Computed values

Task: estimate the BLYP result for MgCu<sub>2</sub>SiSeTe<sub>3</sub> in Cm ((001) biaxial strain, ε = +0.75%).
Answer: energy relative to the unstrained cell 0.557 meV/atom and mean in-plane stress, positive in tension 0.430 GPa